La2Pd5Zn2 [P4/mmm], neutral Zn interstitial, 36-atom cell; HSE06 hybrid DFT; average DOS within approximately ±0.4 eV of the Fermi level: 0.350 states/eV per atom
Hf2Zr2TaS10 [P-3m1], V_S^0 defect (site 1 of 5), 45-atom cell, μ_i = μ_i(pure element); SevenNet-0 (machine-learned potential) (remark: doubtful: it includes the strain energy of another functional's geometry); defect formation enthalpy ΔH_f: 2.54 eV
CaMg4Sn3 [P4/mmm]; WC; average DOS within approximately ±0.4 eV of the Fermi level: 0.266 states/eV per atom
PbPdO2 [Imma], Pb_Pd^0 defect, 32-atom cell, μ_i = μ_i(pure element); DFT (PBEsol); defect formation enthalpy ΔH_f: 0.41 eV
PtPd [P-6m2]; r²SCAN+rVV10; average DOS within approximately ±0.4 eV of the Fermi level: 1.660 states/eV per atom
K3ScH4F2 [P-1]; PET-MAD-S 1.6 (machine-learned potential); E_form: -1.44 eV atom⁻¹
MgTl2Cl4 [C2/m]; HSE06 hybrid DFT; unit cell dimension a: 13.24 Å; b lattice parameter: 3.879 Å; c: 8.372 Å; interaxial angle β in the conventional cell: 113.7 °
In3Al5N7P [P3m1], neutral Al vacancy (site 5 of 5), 48-atom cell; r2SCAN meta-GGA; average DOS within approximately ±0.4 eV of the Fermi level: 0.082 states/eV per atom
Cu2ZnIn2Se5 [Cm]; r²SCAN0; computed E_g: 1.58 eV
In3NP2 [P3m1], V_N^0 defect (site 2 of 2), 36-atom simulation cell; r2SCAN meta-GGA; computed ε(lowest unoccupied) − ε(highest occupied): 0.000 eV
Hf4TiN5(110) surface [I4/m], 14.9-Å-thick slab; DFT (PBEsol); work function Φ: 2.77 eV
KP2BiS6 [P2_1], Se_S defect (site 2 of 6), substituted fraction x = 1/24; PET-OMat-S+D3(BJ) (machine-learned potential); substitutional energy: 0.50 eV
Ge2SbTe4 [C2/m]; DFT (PBEsol) (remark: without LO-TO splitting); highest phonon wavenumber at q = 0 (without LO–TO splitting): 187 cm^-1
MgYAl4, (100) film, about 9 Å thick ({11-20} on the underlying hexagonal axes), with Cd for the outermost Mg; HSE06 hybrid DFT; computed E_g: 0.00 eV
IrNiO4, (010) film, ~12 Å thick ({110} of the parent tetragonal lattice), outermost O replaced by S; PBEsol+DMFT; maximum dynamically screened moment of a d shell in the paramagnetic state: 1.304 μB; largest equal-time local magnetic moment of any d shell: 1.618 μB
Co3Ni2O8(100) surface [C2/m], 8.9-Å-thick slab; r2SCAN meta-GGA; average nearest-neighbour interatomic distance: 1.828 Å; film thickness (nucleus to nucleus): 7.553 Å; minimum distance between any two atoms: 1.796 Å
RuIn2 [P4/mmm], Cd_In defect, substituted fraction x = 1/16; DFT-LDA; average DOS within approximately ±0.4 eV of the Fermi level: 0.483 states/eV per atom
MgCd6ZnSe8 [I-4m2], V_Cd^0 defect, 32-atom simulation cell; revM11; maximum spin magnetic moment on a single atom: 0.353 μB
Ti2NbPt3 [Imma]; GAM; total magnetic moment per atom: 0.00 μB/atom
BaYZn2Ge2 [P-3m1]; DFT (PBEsol); average DOS within approximately ±0.2 eV of the Fermi level: 0.610 states/eV per atom; G_Hill: 41.39 GPa; Hill Young's modulus E_H: 101.8 GPa; elastic constant C11: 137.9 GPa; elastic constant C12: 36.19 GPa; elastic constant C13: 37.15 GPa
anti-K2NiF4-type K4OBr2, V_O^0 defect, 35-atom simulation cell; r2SCAN meta-GGA; average outward relaxation of the first-neighbor shell around the defect: 0.197 Å; maximum host-atom displacement Δr_max: 0.379 Å
TiHfTaSe6 [P3m1], V_Se^0 defect (site 2 of 6), 36-atom simulation cell; rVV10; average DOS within approximately ±0.4 eV of the Fermi level: 0.497 states/eV per atom
Rh2CuAl8 [C2/m], Cu_Rh^0 defect, 33-atom cell, μ_i = μ_i(pure element); r²SCAN+rVV10+SOC; defect formation enthalpy ΔH_f: 2.04 eV
NbNi2 [Cmcm]; DFT (PBEsol); frequency of the lowest Γ-point optical mode (negative values denote imaginary frequencies): 64.28 cm^-1